crystal  space group  case  theory  remark  result
polar orthorhombic (Pca21) Hf0.5Zr0.5O2 with Ce on 12.5% of the cation sites  -  σ = 0, single SQS configuration, Hf14Zr14Ce4O64  r2SCAN+rVV10  -  mean static relative permittivity at constant strain 25.5; static k value along the long a-axis at fixed strain 22.0; constant-strain static dielectric constant, b-axis component 26.8; clamped static relative permittivity along the polar axis c 27.7
wurtzite-structure Al0.75Sc0.25N with 8.33% of its cation sites occupied by Y  -  (0001) epitaxial film, -3% biaxial strain, alloy modeled by one Al32Sc12Y4N48 SQS  LDA  not checked against measurements  unit-cell dimension a 3.168 Å; lattice constant c 5.140 Å
(10-14) facet of NiCl2  -  reaction Ni(OCH3)* + Cl* + CH3OH(g) → Ni(OCH3)2* + HCl(g) at a top Ni atom (originally bonded to 5 Cl), surface area of 1.44 nm² per cell  r2SCAN+rVV10  not checked against measurements  reaction energy of the ligand uptake step 0.47 eV
beta-silicon nitride  No. 176  N on the Si site (N_Si), charge -2, spin 1/2, about C1 symmetry, nucleus: N with 2 Si at 1.61 to 1.62 Å, 2.58 Å from the atom with the most spin  HSE  -  ¹⁴N A-tensor eigenvalue of smallest magnitude 4.78 MHz; ¹⁴N A-tensor eigenvalue of intermediate magnitude 4.84 MHz; ¹⁴N HFC tensor principal value of greatest magnitude 9.35 MHz; core polarisation term of the ¹⁴N isotropic HFCC -1.18 MHz